Calculated properties

4H-SiC (P63mc), Ga on Si's site next to vanadium (V, which isn't a vacancy) on Si's site, 4H polytype, charge -1, spin 1/2, on the hexagonal site of Si and the quasi-cubic site of Si, about Cs symmetry, nucleus: V with 4 C at 1.92 to 1.98 Å, part of the defect and with the most spin / HSE06 hybrid DFT (remark: transition-metal guests' couplings missed their lab check; the orbital term is left out, and may be large) / isotropic ⁵¹V hyperfine coupling a: -64.4 MHz / axial ⁵¹V hyperfine coupling b (A∥ = a + 2b): -93.8 MHz
α-quartz SiO2 (P3221), Hf on Si's site next to Hf on Si's site, charge -1, spin 1/2, about C1 symmetry, nucleus: O with 1 Si at 1.59 Å and 1 Hf at 1.95 Å, 1.95 Å from the atom with the most spin / PBEsol on HSE06 geometries / isotropic ¹⁷O hyperfine coupling a: -22.1 MHz / axial ¹⁷O hyperfine coupling b (A∥ = a + 2b): -1.94 MHz / quadrupole coupling eQVzz/h of ¹⁷O: -2.52 MHz / net spin on the atom (in its Voronoi cell): 0.021 electrons
clean (001) facet of monoclinic WO$_3$, reaction N2H4 → NHNH2* + H* (dissociative adsorption), slab model with a 1.08 nm² lateral cell / RPBE//r2SCAN+rVV10 (remark: not checked against measurements; a structure isn't fully relaxed; charge probably enters the slab's conduction band, so it's sensitive to the k-mesh and method; its electronic state is in doubt) / reaction energy (from the separated reactants to the product, at the best site found): 0.29 eV
Cl transfer to the surface (SiCl$_4$* → SiCl$_3$* + Cl*) on the Si-terminated (112) slab of tetragonal WSi$_2$ with a preadsorbed Br layer of 6.4 atoms nm⁻², slab area 1.24 × 10⁻¹⁴ cm² per cell / RPBE//rev-vdW-DF2 (remark: the layer has a lower arrangement that the search missed; the surface itself rearranges; counts from the reactant's rearranged layer; the top may be too high, as its layer is in a higher form than the reactant's; the clean surface's value is doubtful; it binds differently on the clean surface) / energy of the transition state less that on the clean surface, both relative to the gas: 2.57 eV
vapor-phase conversion of Nb(C$_2$H$_5$)F$_4$ and Zn(C$_2$H$_5$)$_2$ into Nb(C$_2$H$_5$)$_2$F$_3$ and Zn(C$_2$H$_5$)F by exchange of ligands / transition-state theory with Eckart tunneling on r2SCAN-D4//ωB97X-D3(BJ) (remark: not checked against measurements; overstated, as the saddle lies below the reactants) / log10 of the rate constant in cm³ molecule⁻¹ s⁻¹ (100 °C, high-pressure limit): -17.0 / log10 of the rate constant in cm³ molecule⁻¹ s⁻¹ (200 °C, high-pressure limit): -15.5 / log10 of the rate constant in cm³ molecule⁻¹ s⁻¹ (300 °C, high-pressure limit): -15.0 / log10 of the rate constant in cm³ molecule⁻¹ s⁻¹ (400 °C, high-pressure limit): -15.0
reaction Al(Me-amd)(CH3)* → Al(Me-amd)* + CH3* on Al-terminated Ni2Al3(10-11), Me-amd: N,N'-dimethylacetamidinate / r2SCAN+rVV10//rev-vdW-DF2 (remark: this method puts whole depositions too far uphill) / reaction energy (each species adsorbed separately): 0.27 eV
vacant Al site near the interface of Si$_3$N$_4$ on both polar faces of Al$_{0.25}$Ga$_{0.75}$N, at 5.8 Å into Al$_{0.25}$Ga$_{0.75}$N off interface 1, the Al$_{0.25}$Ga$_{0.75}$N (0001) metal-polar face bordering Si$_3$N$_4$, with bonds to 4 N / r2SCAN meta-GGA (remark: one site in one model; shallow levels aren't counted; the defect moves or rebonds away from this site) / stable charge with the Fermi level at the VBM of Al0.25Ga0.75N: 3 e / stable charge with the Fermi level at the CBM of Al0.25Ga0.75N: -3 e
H$_2$O on Cp-precovered Ru(0001) (1.9 Cp/nm²), slab area 1.59 × 10⁻¹⁴ cm² per cell / optB88-vdW//rev-vdW-DF2 (remark: the same calculation in rev-vdW-DF2 missed its lab check on clean surfaces) / adsorption energy (negative if bound): -0.51 eV
TiSi$_2$ (Fddd, no. 70), random substitution of titanium by molybdenum, Ti-site fraction 19%, overall site fraction 6.2/100, no phonons, direction-averaged / PBEsol + Kubo-Greenwood (remark: the extrapolation to zero broadening is over 20% unsure) / residual resistivity: 49.1 μΩ cm / residual resistivity per defect concentration: 7.9 μΩ cm per % of sites
SiO$_2$/strained-Si$_{0.5}$Ge$_{0.5}$(001) (in-plane lattice constant of Si), O atom (bonded to 2 Si at 1.61 to 1.65 Å with an angle of 125°; 2.4 Å from the defect's centre; 3.6 Å into the amorphous SiO2 from the interface) at interstitial H (charge -1; 2.0 Å into the amorphous SiO2 from the interface) in a stack / PBEsol ΔSCF on HSE06 geometries (remark: atoms' shifts narrowly missed their lab check; one small model of the interface; the alloy is an ordered stand-in) / core-level O 1s binding-energy shift (relative to the same atom without the defect): -0.51 eV / initial-state part of the O 1s shift (relative to the same atom without the defect): -0.75 eV / final-state (screening) part of the O 1s shift (relative to the same atom without the defect): 0.24 eV
IrSi (Pnma, no. 62), bromine trapped by the silicon vacancy, Br coordinated by 6 Ir and 4 Si, vacancy formation energy included, Br from HBr releasing H$_2$, removed Si referenced to elemental Si / PBEsol on rescaled r2SCAN geometries (remark: not checked against measurements) / solution energy (without zero-point energy): 4.43 eV / solution energy (with zero-point energy from r2SCAN): 4.43 eV
clean (110) surface of tungsten, C atom (bonded to H and 2 C, and to W of the surface; C-C 1.48 to 1.49 Å, C-surface W 2.22 Å) of intact adsorbed Mo(C6H6)2, at a coverage of 0.88/nm² / RPBE ΔSCF on r2SCAN+rVV10 geometries (remark: not checked against measurements; partly dissociated, with a bond stretched by over 18%) / core-level C 1s binding-energy shift (relative to C bonded to H, 2 C and Mo in gaseous Mo(C6H6)2, after adding the adsorbate-free surface's work function): -1.54 eV
β-Si3N4(0001) with 6.0 NH2 and 6.0 NH per nm², reaction N-H* + SiMe2(OMe)2 → N-SiMe2(OMe)* + MeOH (first ligand exchange), 1.50 nm² cell / HSE06-D3(BJ)//r2SCAN+rVV10 / lowest unoccupied level of the slab (after the step, with any gaseous product gone, relative to vacuum): -0.70 eV
HfZrO4 (Pc), W on Hf's site next to interstitial H, polar orthorhombic phase, Hf and Zr in alternate (001) planes, charge 0, spin 1/2, about C1 symmetry, nucleus: Hf with 7 O at 2.04 to 2.28 Å, 3.82 Å from the atom with the most spin / HSE06 hybrid DFT / net spin on the atom (in its Voronoi cell): 0.003 electrons / net d spin on the atom (in its PAW sphere): 0.003 electrons
*SiHI → *SiI + *H on the Si/Ti-terminated Ti$_5$Si$_3$(0001) facet / RPBE//rev-vdW-DF2 (remark: the program warned about an electronic state) / activation barrier from the adsorbed reactant: 0.98 eV
amorphous In2O3, O atom (bonded to 4 In; 2.46 Å from the defect) at an O vacancy holding two H (charge +2; as one H on metal and a hydroxyl; the missing O was bonded to 4 In; nearest metals In at 2.1 Å, In at 2.1 Å, In at 2.4 Å, In at 2.6 Å and In at 3.5 Å) / LAK on r2SCAN geometries (remark: such values missed their lab check; a learned potential made the glass) / quadrupole coupling C_Q of ¹⁷O: -1.79 MHz